crystal  symmetry  system  functional  remark  result  observed
B2 RuAl  Pm-3m  +1.6% uniaxial strain along [001], other dimensions held  PET-MAD-S 1.6 (machine-learned potential)  without LO-TO splitting  highest-frequency Γ mode without LO–TO splitting 311 cm-1  -
NaLaZr2O6  No. 44  -  DFT (PBEsol)  -  distance from lanthanum to the furthest atom in its first coordination sphere 2.443 Å  -
bcc cobalt metal  -  -  DFT (PBEsol)  -  mass per unit volume 9.156 g/cm^3; average nearest-neighbor distance ⟨dNN⟩ 2.403 Å; lattice parameter a 2.775 Å; average nearest-neighbor distance at the 8-coordinate Co site 2.403 Å  a = 2.827 Å (bcc); Co (α, hexagonal, P63/mmc): density = 8.9 g/cm³
Li5Fe2Ni5O12  No. 5  -  PBE+U  -  heat of formation -1.61 eV per atom  -